Calculated properties

At the DFT-PBE level, the (11-20) surface of ScInN2 (space group P3m1) (7.1 Å film) shows an electron affinity of 3.27 eV.
According to DFT-PBEsol, the (010) surface plane of orthorhombic CaF2 (space group Pmc21, #26) (16.7 Å film) has an electron affinity of 1.91 eV.
At the DFT-PBEsol level, a free-standing 2D crystal of SnHfPtSe6 shows an electron affinity of 4.83 eV.
According to RPBE, the (100) surface plane of monoclinic SiO2 (space group P21, #4) (4.4 Å film) has an electron affinity of 2.50 eV. Experiment gives SiO2 (phase not stated) an electron affinity of 0.9 eV.
At the DFT (LDA) level, a free-standing 2D crystal of MoS2 shows an electron affinity of 4.35 eV.
At the DFT-PBE level, the (110) surface of Sc3In2N5 (space group I4/mmm) (9.2 Å film) shows an electron affinity of 3.49 eV.
According to DFT-PBEsol, the (11-20) surface plane of 2H-Ge (6.0 Å film, hydrogen-capped) has an electron affinity of 3.07 eV.
According to PBE+D3(BJ), the (11-20) surface plane of rhombohedral MgZnO2 (space group R-3m, #166) (9.1 Å film) has an electron affinity of 3.79 eV.
According to DFT-HSE06, Se replacing Br in a sheet of AuBr (1 in 18) has an electron affinity of 5.26 eV.
At the DFT-r2SCAN level, the (111) surface plane of fluorite CdF2 (space group Fm-3m, #225) (12.5 Å film) shows an electron affinity of 4.74 eV. As measured, CdF2 (fluorite, Fm-3m) has an electron affinity of 4 eV (single crystal, photoemission yield).
According to DFT-r2SCAN, the (010) surface plane of orthorhombic K2PdO2 (space group Immm, #71) (5.3 Å film) has an electron affinity of 1.19 eV.
According to DFT-PBE, the (110) surface of rutile TiO2 (space group P42/mnm) (9.7 Å film) has an electron affinity of 5.91 eV. As measured, TiO2 (rutile, P42/mnm) has an electron affinity of 3.9 eV (approximate).
According to DFT-PBEsol, a free-standing 2D crystal of MoW3S4Se4 (remark: doubtful) has an electron affinity of 4.13 eV.
According to DFT-PBEsol, the (100) surface of InGa2PAs2 (space group I-4m2) (8.1 Å film) has an electron affinity of 4.07 eV.
At the DFT-PBE level, the (11-20) surface of Sc2InAlN4 (space group P3m1) (6.9 Å film) shows an electron affinity of 2.92 eV.
According to DFT-HSE06, the (100) surface plane of tetragonal In2AlSb3 (space group I-4m2, #119) (9.2 Å film) has an electron affinity of 3.62 eV.
According to DFT (LDA), the (11-20) surface of GaAlNAs (space group P3m1) (5.3 Å film) has an electron affinity of 4.28 eV.
According to DFT-PBE, the (001) surface plane of orthorhombic Ge2Si (space group Cmcm, #63) (9.9 Å film, hydrogen-capped) has an electron affinity of 3.93 eV.
According to DFT-r2SCAN, the (10-10) surface plane of rhombohedral ScGaN2 (space group R-3m, #166) (3.6 Å film) has an electron affinity of 3.28 eV.
At the PBE+D3(BJ) level, a free-standing 2D crystal of orthorhombic W2S3Se (space group Pmn21, #31) (3 layers) (remark: doubtful) shows an electron affinity of 4.70 eV.
At the PBE+D3(BJ) level, the (11-20) surface plane of rhombohedral InGaPAs (space group R3m, #160) (8.1 Å film) shows an electron affinity of 3.89 eV.
At the HSE06@PBE level, a free-standing 2D crystal of monoclinic Hf2ZrS6 (space group C2/m, #12) (2 layers) shows an electron affinity of 4.87 eV.
According to DFT-PBE, a free-standing 2D crystal of Y2Se3 has an electron affinity of 4.56 eV.
At the DFT-r2SCAN level, a neutral Br-on-Cl antisite defect (site 2 of 2) in a sheet of Zr4N4Cl3Br (36-atom cell) (remark: doubtful) shows an electron affinity of 4.56 eV.
At the DFT-HSE06 level, the (11-20) surface plane of trigonal CaBe2As2 (space group P-3m1, #164) (5.7 Å film) shows an electron affinity of 3.21 eV.
At the DFT-HSE06 level, a free-standing 2D crystal of Sn3SSe5 (remark: doubtful) shows an electron affinity of 4.84 eV.
According to MS2, the (010) surface plane of β-NaFeO2-type ZnGeN2 (9.6 Å film) has an electron affinity of 4.31 eV.
According to DFT (LDA), the (10-10) surface plane of trigonal GaAl5N6 (space group P31m, #157) (4.7 Å film) has an electron affinity of 3.77 eV.
According to r2SCAN+rVV10, a free-standing 2D crystal of monoclinic SnBiSbTe4 (space group C2/m, #12) (2 layers) has an electron affinity of 4.31 eV.
According to revPBE, the (0001) surface plane of corundum-type In2O3 (space group R-3c, #167) (9.7 Å film) has an electron affinity of 4.81 eV. In experiments on In2O3 (Ia-3), the electron affinity is 4.3 eV.
At the HSE06@PBE level, a free-standing 2D crystal of delta-GaSe (1 layer) shows an electron affinity of 3.34 eV. Experimentally, GaSe (phase not stated) has an electron affinity of 3.35 eV.
According to DFT-PBE, the (110) surface plane of tetragonal PbSnTe2 (space group P4/mmm, #123) (16.2 Å film) has an electron affinity of 3.84 eV.